Calculated properties

1. Pt₅Ac₃Si (space group P6̄2m, hexagonal): DFT (r2SCAN) calculated density 12.86 g cm⁻³, formation energy with respect to competing phases 21 meV atom⁻¹, cohesion energy 6.03 eV atom⁻¹, electronic DOS g(EF) 0.69 per eV per atom
2. BiTi₃ (space group Pm3̄m, cubic), non-spin-polarized: r2SCAN+rVV10 calculated density 7.93 g cm⁻³, cohesion energy 4.46 eV atom⁻¹, electronic DOS g(EF) 1.493 per eV per atom
3. In₂NiLu₆ (space group Immm, orthorhombic), non-spin-polarized: DFT (r2SCAN) calculated density 9.72 g cm⁻³, cohesion energy 4.31 eV atom⁻¹, electronic DOS g(EF) 0.833 per eV per atom
4. NiMgSi (space group P4/nmm, tetragonal): DFT (r2SCAN) calculated density 4.14 g cm⁻³, formation energy with respect to competing phases 45 meV atom⁻¹, cohesion energy 4.06 eV atom⁻¹, electronic DOS g(EF) 0.49 per eV per atom
5. LiCoFeF6 (space group P321): r2SCAN+U calculated density 3.97 g cm⁻³, formation energy with respect to competing phases 11 meV atom⁻¹
6. half-Heusler RuNbSb: DFT (r2SCAN) calculated density 8.96 g cm⁻³, formation energy with respect to competing phases -218 meV atom⁻¹, cohesion energy 5.62 eV atom⁻¹
7. MoSrO₃ (space group Pm3̄m, cubic): DFT-PBEsol calculated density 6.24 g cm⁻³, electronic DOS g(EF) 0.35 per eV per atom [experiment: MoSrO3 (cubic perovskite, Pm-3m): density = 6.127 g/cm³ (theoretical density)]
8. RhSr₂H₅ (space group Pmn2₁, orthorhombic): r2SCAN+rVV10 calculated density 4.32 g cm⁻³, formation energy with respect to competing phases -7 meV atom⁻¹, cohesion energy 3.34 eV atom⁻¹ [experiment: RhSr2H5 (fluorite-type metal lattice, Fm-3m): density = 4.2 g/cm³]
9. Pb₂K₂Se₃ (space group I2₁3, cubic): r2SCAN+rVV10 calculated density 5.77 g cm⁻³, formation energy with respect to competing phases 16 meV atom⁻¹, cohesion energy 3.24 eV atom⁻¹
10. MnH2F4 (space group Fdd2): r2SCAN+U calculated density 2.85 g cm⁻³, formation energy with respect to competing phases -12 meV atom⁻¹
11. PdNa₂O₃ (space group C2/m, monoclinic): r2SCAN+rVV10 calculated density 5.10 g cm⁻³, formation energy with respect to competing phases -189 meV atom⁻¹, cohesion energy 3.83 eV atom⁻¹ [experiment: PdNa2O3 (hexagonal, α-NaFeO2 type, R-3m): density = 4.92 g/cm³ (X-ray density, X-ray diffraction)]
12. SnLi₄O₄ (space group C2/m, monoclinic): DFT-PBEsol calculated density 3.73 g cm⁻³
13. C15 Rh₂Y: DFT (r2SCAN) calculated density 9.28 g cm⁻³, formation energy with respect to competing phases -84 meV atom⁻¹, cohesion energy 5.77 eV atom⁻¹, electronic DOS g(EF) 0.48 per eV per atom
14. Sr2AlSbO6 (space group Fm-3m): DFT-PBE calculated density 5.75 g cm⁻³, formation energy with respect to competing phases 11 meV atom⁻¹, cohesion energy 5.28 eV atom⁻¹
15. Pd₃K₂Se₄S₂ (space group C2/m, monoclinic): DFT (r2SCAN) calculated density 4.99 g cm⁻³, formation energy with respect to competing phases 35 meV atom⁻¹, cohesion energy 3.39 eV atom⁻¹
16. TlCrHfSe4 (space group P2/m): DFT (r2SCAN) calculated density 6.41 g cm⁻³, formation energy with respect to competing phases -1 meV atom⁻¹, cohesion energy 4.24 eV atom⁻¹
17. PtNi₃ (space group R3̄m, rhombohedral): DFT (r2SCAN) calculated density 12.92 g cm⁻³, formation energy with respect to competing phases 17 meV atom⁻¹, cohesion energy 4.98 eV atom⁻¹, electronic DOS g(EF) 1.00 per eV per atom
18. Ta2MoReSe2 (space group P4mm): DFT-PBE calculated density 11.62 g cm⁻³, formation energy with respect to competing phases 287 meV atom⁻¹, cohesion energy 6.21 eV atom⁻¹, electronic DOS g(EF) 0.85 per eV per atom
19. Mn₂CaO₈ (space group P3̄m1, trigonal): r2SCAN+U calculated density 2.82 g cm⁻³, formation energy with respect to competing phases 298 meV atom⁻¹
20. TaLi₂F₇ (space group R3m, rhombohedral): DFT (r2SCAN) calculated density 3.38 g cm⁻³, cohesion energy 5.08 eV atom⁻¹
21. CaCu3As2 (space group R-3m): HSE06+D3 calculated density 6.28 g cm⁻³, formation energy with respect to competing phases 165 meV atom⁻¹
22. AlPtSc (space group Pnma, orthorhombic): DFT (r2SCAN) calculated density 8.46 g cm⁻³, formation energy with respect to competing phases -94 meV atom⁻¹, cohesion energy 5.67 eV atom⁻¹, electronic DOS g(EF) 0.44 per eV per atom
23. TlCrO3 (space group Pnma): DFT (r2SCAN) calculated density 9.14 g cm⁻³, formation energy with respect to competing phases 141 meV atom⁻¹, cohesion energy 4.41 eV atom⁻¹
24. graphite fluoride (CF) (space group P3̄m1, trigonal): r2SCAN+rVV10 calculated density 3.20 g cm⁻³, formation energy with respect to competing phases 311 meV atom⁻¹, cohesion energy 5.26 eV atom⁻¹ [experiment: CF (phase not stated): density = 2.7 g/cm³]
25. FePS₄ (space group P2₁/m, monoclinic): r2SCAN+rVV10 calculated density 2.93 g cm⁻³, formation energy with respect to competing phases 48 meV atom⁻¹, cohesion energy 3.81 eV atom⁻¹
26. GaAgTe₂ (space group Pna2₁, orthorhombic): DFT (r2SCAN) calculated density 5.84 g cm⁻³, formation energy with respect to competing phases -38 meV atom⁻¹, cohesion energy 2.90 eV atom⁻¹ [experiment: GaAgTe2 (I-42d): cohesive energy = 2.81 eV per atom (heat of atomization); GaAgTe2 (chalcopyrite, I-42d): density = 6.05 g/cm³ (X-ray)]
27. FeMnY (space group Imma, orthorhombic): DFT (r2SCAN) calculated density 6.02 g cm⁻³, formation energy with respect to competing phases 119 meV atom⁻¹, cohesion energy 3.94 eV atom⁻¹, electronic DOS g(EF) 1.19 per eV per atom
28. Ag₂PtRb₂Cs₂ (space group I2₁2₁2₁, orthorhombic): DFT (r2SCAN) calculated density 4.74 g cm⁻³, cohesion energy 1.96 eV atom⁻¹
29. FeK₂IO₆ (space group Fm3̄m, cubic): DFT-PBE calculated density 4.71 g cm⁻³, formation energy with respect to competing phases 197 meV atom⁻¹, cohesion energy 3.62 eV atom⁻¹
30. VCrLiSe₃ (space group R3̄, rhombohedral): r2SCAN+rVV10 calculated density 5.36 g cm⁻³, formation energy with respect to competing phases 15 meV atom⁻¹, cohesion energy 4.15 eV atom⁻¹
31. KPtTe (space group Pmma): r2SCAN+rVV10 calculated density 6.49 g cm⁻³, formation energy with respect to competing phases 216 meV atom⁻¹, cohesion energy 3.74 eV atom⁻¹, electronic DOS g(EF) 0.58 per eV per atom
32. Ni2IrSi (space group I4/mcm): DFT (r2SCAN) calculated density 12.03 g cm⁻³, formation energy with respect to competing phases 29 meV atom⁻¹, cohesion energy 5.68 eV atom⁻¹, electronic DOS g(EF) 0.59 per eV per atom